DFT results

Within DFT (PBEsol), Li<sub>3</sub>BiSe<sub>4</sub> (I-42m, #121) is found to have a cell volume per atom of 25.3 Å^3/atom.
Au<sub>8</sub>Zn<sub>2</sub>Ga (C2/m, #12) was studied in HISS, where its cell volume per atom equals 16.7 Å^3/atom.